Simulation summary

compound & symmetry & method & remark & mixing energy relative to Lu$_{2}$TaNbO$_{8}$ and Sc$_{2}$TaNbO$_{8}$ in the P2 structure [meV/atom] \\
\hline
LuScTaNbO8 & P2 & HSE06 & doubtful: it includes the strain energy of another functional's geometry & 9.590 \\